{"formula": "clean α-Al2O3(0001)", "case": "N atom (in C4H12NSi; bonded to 2 C and Si, and to Al of the surface) of the adsorbed product of the step SiMe2(NMe2)2 → SiMe2(NMe2)* + NMe2*, coverage 0.73 per nm²", "xc": "PBEsol ΔSCF on r²SCAN+rVV10 geometries", "remark": "not checked against measurements; the product may have lower forms", "N 1s core-electron binding energy shift (ΔCEBE) from N with 2 C and one Si as bonded neighbors in an isolated Me2Si(NMe2)2 molecule [eV]": 0.94}
{"formula": "a-InGaZnO (In:Ga:Zn = 2:2:1) with one O atom replaced by N", "case": "at an O site originally bonded to Ga at 1.83 Å, Ga at 1.87 Å, In at 2.19 Å", "xc": "DD-PBE0", "remark": "a learned potential made the glass; not checked against measurements, and a related check on crystals missed; one site in one model", "E_CBM - E(+1/−1) [eV]": 1.24, "E(+1/−1) - E_VBM [eV]": 2.33}
{"formula": "a-InGaZnO4", "case": "O atom (bonded to 1 In, 2 Ga and 1 Zn; 3.07 Å from the defect) at an O vacancy holding one H (charge +1; as H on metal; the missing O was bonded to 1 In, 2 Ga and 1 Zn; nearest metals Zn at 2.0 Å, Ga at 2.2 Å, In at 2.3 Å, Zn at 3.3 Å and Ga at 3.4 Å)", "xc": "r²SCAN", "remark": "such values missed their lab check; a learned potential made the glass; includes a lasting rearrangement of the glass; the sign means little, as η is near 1", "¹⁷O quadrupolar coupling constant C_Q [MHz]": 2.54, "quadrupole asymmetry parameter η": 0.91}
{"formula": "NbCp2 adsorbed on Si-terminated NbSi2(10-12)", "xc": "rev-vdW-DF2", "intra-adsorbate Nb–H bond length [Å]": 2.21}
{"formula": "α-cristobalite SiO2(101) with single silanols (one OH per surface Si) at 4.9 per nm²", "case": "reaction O-H* + SiH3(NiPr2) → O-SiH3* + HNiPr2 (first ligand exchange), 1.63 nm² cell", "xc": "HSE06-D3(BJ)//r²SCAN+rVV10", "remark": "r2SCAN+rVV10 missed its lab check on barriers", "energy barrier measured from the adsorbed state [eV]": 0.38, "ETS relative to separated reactants [eV]": -0.47, "Eb,rev referenced to the adsorbed products [eV]": 0.75, "energetic span of the reaction path, desorption included (largest rise from any state to a later one) [eV]": 0.44}
{"formula": "gaseous SiFClBr", "case": "name: bromochlorofluorosilyl radical", "xc": "binary-encounter-Bethe (BEB) theory on Hartree-Fock orbitals with an ωB97M-V threshold", "remark": "not checked against measurements", "Maxwellian electron-impact ionization rate coefficient at Te = 2 eV [m³/s]": 2.2e-16, "Maxwellian electron-impact ionization rate coefficient at Te = 3 eV [m³/s]": 1.9e-15, "Maxwellian electron-impact ionization rate coefficient at Te = 5 eV [m³/s]": 1.3e-14, "Maxwellian electron-impact ionization rate coefficient at Te = 10 eV [m³/s]": 6.9e-14}
{"formula": "H-terminated Si(100)-(2×1), one H per surface dimer atom", "case": "Hf(NO3)4 adsorbed, 1.18 nm² cell", "xc": "rev-vdW-DF2//r²SCAN+rVV10", "remark": "not checked against measurements; a lower, reacted state exists", "molecular adsorption energy (negative if bound) [eV]": -0.48}
{"formula": "gas-phase dissociation CH2SiMe3⁺ (rearranged) → CH3Si(CH2)CH3 + CH3⁺", "case": "parent molecule: trimethylsilylmethyl radical", "xc": "ωB97M-V//ωB97X-D3(BJ)", "remark": "not checked against measurements", "energy of dissociation at 0 K [eV]": 5.70}
{"formula": "Mo(110) (clean surface)", "case": "inhibitor layer of butyltrihydroxysilane (bound by Si(nBu)(OH)3 → SiC4H11O3* + ½ H2), 1.54 nm² cell", "xc": "r²SCAN+rVV10", "remark": "this method missed its lab check on layers' densities and losses; its electronic state is in doubt", "saturation packing density, limited by available sites or by a loss of over 1.7 eV in energy gain relative to the first molecule [molecules per nm²]": 5.2}
{"formula": "amorphous HfO2 surface bearing 6.7 OH groups per nm²", "case": "reaction O-H* + HfCp(NMe2)3 → O-Hf(NMe2)3* + CpH (HfCp(NMe2)3 = (cyclopentadienyl)tris(dimethylamido)hafnium), 1.19 nm² cell", "xc": "HSE06-D3(BJ)//r²SCAN+rVV10", "remark": "r2SCAN+rVV10 missed its lab check on barriers; a higher saddle may lie on the way; crowded by its periodic images; one patch of a glass that a learned potential made; other bonds change too", "ETS relative to the separated reactants [eV]": -0.61}
{"formula": "β-Si3N4", "sg": "P63/m", "case": "C on Si's site next to interstitial H, net spin 0 μB at charge -1 and 1 μB at charge -2", "xc": "HISS", "remark": "it has rearranged away from the named sites; one charge is never the lowest (negative U); one vibration describes it poorly; from an extrapolated curve; such values missed their lab check", "dimensionless Huang–Rhys coupling constant S for the defect relaxing in charge state -2 from its charge -1 geometry": 54}
{"formula": "HCN* dissociation to CH* + N* at the (0001) surface of ruthenium", "xc": "rev-vdW-DF2", "C-N bond length in the transition state (breaking bond) [Å]": 1.88, "transition-state imaginary-mode wavenumber with immobile slab atoms, sign dropped [cm⁻¹]": 355, "net charge on the adsorbate at the saddle point (Bader partitioning) [e]": -1.08, "zero-point energy correction to the forward activation energy [eV]": -0.05}
{"formula": "Heusler GaNi2Sc", "case": "(001) top surface, current along [110], single crystal with fully diffuse surfaces", "xc": "r²SCAN + a Boltzmann size-effect model", "remark": "not checked against measurements; its bulk resistivity comes from a calculation that missed its lab check", "resistivity of a 5 nm wide square wire at 295 K [μΩ cm]": 41.8, "resistivity of a 10 nm wide square wire at 295 K [μΩ cm]": 31.2, "resistivity of a 20 nm wide square wire at 295 K [μΩ cm]": 26.1}
{"formula": "CuAu-I ordered In0.5Ga0.5As", "case": "S incorporated on the As sublattice, In and Ga in alternate (001) planes (the real alloy is mostly random), charge +1, atom: Ga with 3 As at 2.46 Å and 1 S at 2.52 Å, 2.5 Å from the defect", "xc": "r²SCAN", "net Bader charge on Ga in the ground state [e]": 0.76, "Δq_Bader(Ga) relative to the pristine bulk [e]": 0.08}
{"formula": "cubic diamond (carbon)", "case": "Tc on a lattice site, in its lowest form at each charge", "xc": "HSE06", "relaxation volume in charge state 0 [Å³]": 13.0, "min. slope of formation energy vs. (001) biaxial tensile strain across orientational variants of the defect, charge 0 [meV/%]": -696, "max. slope of formation energy vs. (001) biaxial tensile strain across orientational variants of the defect, charge 0 [meV/%]": -621, "dE_f/dε for uniaxial stress ∥ [110] (ε > 0 in tension, q = 0, min. over orientations) [meV/%]": -345, "dE_f/dε for uniaxial stress ∥ [110] (ε > 0 in tension, q = 0, max. over orientations) [meV/%]": -308}
{"formula": "L12 Rh3Zr", "sg": "Pm-3m", "case": "r2SCAN structure", "xc": "PBEsol", "ballistic conductance per unit area across the (001) plane [×10¹⁵ S/m²]": 1.03, "ballistic conductance per unit area across the (110) plane [×10¹⁵ S/m²]": 1.04, "ballistic conductance per unit area across the (111) plane [×10¹⁵ S/m²]": 1.06}